{"formula": "α-Al2O3", "sg": "R-3c", "case": "C on O's site, charge +3, spin 1/2, about C1 symmetry, nucleus: Al with 5 O at 1.76 to 2.07 Å and 1 C at 2.16 Å, 2.16 Å from the atom with the most spin", "xc": "HSE06 hybrid DFT", "remark": "the isotropic part lacks core polarization", "isotropic ²⁷Al HFCC [MHz]": 32.8, "b(²⁷Al) = (A_∥ − A_iso)/2 [MHz]": 5.33}